Computed values

MACE-MPA-0 (machine-learned potential) predicts that Mg2SiO4 (magnesium orthosilicate) (space group Fd-3m, cubic) has a wavenumber of the lowest-lying optical phonon at the Brillouin zone centre (negative if imaginary) of 191.5 1/cm.